First-principles data

- InLa3Mg2(110) slab (P4/mmm), thickness t = 11.0 Å: DFT-HSE06 calculated band gap 0.0 eV
- TaNi3 (R-3m): DFT-HSE06 calculated band gap 0.0 eV